Simulation summary

## PtPd$_{8}$Zn$_{2}$ (space group C2/m, #12)
SevenNet-0 (machine-learned potential) results
V/N: 15.2 Å^3/atom